| Formula | Case | Theory | Remark | Result |
|---|---|---|---|---|
| zinc telluride (ZnTe) | H–vacancy complex (H_i–v_Zn), charge -1, C3v symmetry, local vibrational mode: the 2nd highest of 2, a bend or wag of H across its bond to Te, 2-fold degenerate | HSE06 at r²SCAN's lattice | - | harmonic wavenumber for a supercell of 64 lattice sites with single-k-point sampling 402 1/cm |
| SiH2Cl2 adsorbed on Si-terminated IrSi(011) (axes b < a < c) precovered with 4.4 PF3 per nm² | supercell area of 1.57 nm² | optB88-vdW//rev-vdW-DF2 | the same calculation in rev-vdW-DF2 missed its lab check on clean surfaces | E_ads (negative if bound) -0.46 eV |